- AgMn(PO4)2 in C2/m: r²SCAN+U density 4.23 g/cm³, energy above competing phases 16 meV/atom
- kyawthuite (BiSbO4) in C2/c: r²SCANh theoretical band gap 4.30 eV
- ZrSnF6 in P2/c: r²SCAN+rVV10 bulk modulus 50 GPa
- AgCuAl2Se4 in I-4: r2SCAN bulk modulus 65 GPa